DFT results

| formula | symmetry | system | theory | remark | vertical emission energy for radiative electron capture at charge state 0 [eV] | vertical optical transition energy for electron ionization at q = -1 [eV] | vertical emission energy for radiative hole capture at charge state -1 [eV] | E_opt (vertical), hole photoionization to the valence band from charge 0 [eV] |
|---|---|---|---|---|---|---|---|---|
| diamond cubic Si | Fd-3m | Ge on Si's site next to Pt on Si's site, net spin 0 μB at charge 0 and 1 μB at charge -1 | DFT-HSE06 | the spin is unsure; the pair isn't bound at some charges; such energies were too low in their lab check | 0.07 | 0.35 | 0.79 | 1.07 |